{"formula": "half-Heusler LiMgSb", "xc": "PBE", "volumetric mass density [g/cm^3]": 3.44, "cohesion energy [eV/atom]": 2.51}
{"formula": "NaNbO3", "sg": "Fddd", "xc": "r2SCAN", "volumetric mass density [g/cm^3]": 4.13, "energy above the convex hull of competing phases [meV per atom]": 67, "cohesion energy [eV/atom]": 5.88, "experiment": "NaNbO3 (orthorhombic, Pbcm): density = 4.55 g/cm³"}